Simulation summary

r2SCAN meta-GGA run on Cu solute at the fcc Ir Σ3 (111)[1-10] STGB (coherent twin), substituted for Ir, areal solute concentration 3.12 atoms/nm² finished: closest Cu-Ir approach = 2.71 Å, Cu solute Bader net charge = 0.38 e, change in grain boundary normal expansion with respect to the clean boundary = -0.04 Å
r2SCAN meta-GGA run on Re solute atom at the Σ9 (114) symmetric tilt grain boundary about the [1-10] axis in body-centred cubic Mo, one solute per 0.84 nm² of GB, occupying the most loosely packed Mo site (remark: this method missed its lab check) finished: impurity segregation energy with respect to the substitutional position in bulk Mo (negative = attractive) = 0.28 eV
B3LYP-D4/C-PCM with no outer waters run on aqueous [VOCl(OH)2(H2O)]⁻ ion, trigonal bipyramidal, doublet finished: length of the O–H bond to the most positive H atom = 0.972 Å, zero-point energy = 143.8 kJ mol⁻¹, coordination number of V = 5
HSE06 (relaxed in HSE06) run on nitrogen substituting for oxygen in amorphous InGaZnO4 with a low density of 4.75 g/cm³, O site, originally CN = 3 with r(O–In) = 2.11, 2.14, 2.26 Å (remark: a learned potential made the glass; not checked against measurements, and a related check on crystals missed; one site in one model) finished: defect correlation energy U_eff = 0.36 eV